Au4CaCd2 (No. 139) / r2SCAN meta-GGA / 11 component of the elastic stiffness tensor in Voigt notation: 140 GPa / 12 component of the elastic stiffness tensor in Voigt notation: 83.2 GPa / 13 component of the elastic stiffness tensor in Voigt notation: 65.3 GPa / 33 component of the elastic stiffness tensor in Voigt notation: 146 GPa / 44 component of the elastic stiffness tensor in Voigt notation: 17.0 GPa / 66 component of the elastic stiffness tensor in Voigt notation: 32.3 GPa
AcO6TeTl (No. 163) / HSE06 hybrid DFT / theoretical Eg^dir: 3.49 eV / theoretical fundamental gap including spin–orbit effects: 3.45 eV / theoretical minimum direct band gap with spin-orbit coupling: 3.45 eV
AgF6Fr2In (No. 225) / r2SCAN meta-GGA / effective mass of electrons: 0.41 m_e
Cs4O4Pb (No. 14) / r²SCAN+rVV10 / theoretical minimum direct band gap with spin-orbit coupling: 2.29 eV
Na4S4Ti (No. 114) / r2SCAN meta-GGA / principal EFG component Vzz at the Na site: -0.79 ×10²¹ V/m² / (Vxx − Vyy)/Vzz at the Na site: 0.40 / Na quadrupolar coupling constant CQ (absolute value): 1.98 MHz / highest nuclear quadrupole resonance frequency of sodium: 1.02 MHz / principal EFG component Vzz at the Ti site: 1.71 ×10²¹ V/m² / (Vxx − Vyy)/Vzz at the Ti site: 0.00
C14H18O4 (P21) / r2SCAN meta-GGA / r²SCAN bandgap excluding SOC: 3.38 eV
Hf3NSi (No. 63) / r2SCAN meta-GGA / CIE 1976 lightness: 75 / colour parameter a*: 0.00 / CIE b*: 4 / chroma (C*ab): 4
Ba2O8Te3 (No. 15) / r²SCAN+rVV10 shifted to the HSE06 gap / index of refraction along b at a wavelength of 589 nm: 1.73 / refractive index n at 49° from [100] (λ = 589 nm): 1.73 / refractive index at 589 nm at 40° to the c axis: 1.83
PdPtTa (No. 40) / r2SCAN meta-GGA / real relative permittivity (n² − k²) at 633 nm: 20 / imaginary permittivity ε″ at 633 nm: 14
FeIrO8Sr4 (No. 65) / r²SCAN+U / theoretical energy gap for the semiconducting spin direction: 3.58 eV
Pt11W3 (No. 38) / r2SCAN meta-GGA (remark: metallic, and in good metals electrons carry most of the heat) / bulk-to-shear modulus ratio: 3.07 / longitudinal speed of sound: 4.52 km s⁻¹ / transverse wave speed cT: 2.15 km s⁻¹ / Debye sound velocity vD: 2.42 km s⁻¹ / TD: 291 K / κL,min: 0.80 W m⁻¹ K⁻¹
Ba2Ge4IrPt3 (No. 115) / r2SCAN meta-GGA / theoretical band-gap energy: 0.00 eV
Ba2NiPt3Sb4 (No. 115) / r2SCAN meta-GGA / real relative permittivity (n² − k²) at 633 nm: -2.1 / imaginary permittivity ε″ at 633 nm: 12
Co6Ni5Rh (No. 65) / r2SCAN meta-GGA / net magnetic moment μ: 1.32 μB/atom
Br6PuRbTi (No. 9) / r²SCAN+U+rVV10 / volume: 36.5 A^3/atom
Cs3F6Li2 (No. 139) / r2SCAN meta-GGA / average Bader volume of Cs: 32.7 Å3 / average Bader volume of Li: 3.4 Å3 / average Bader volume of F: 16.2 Å3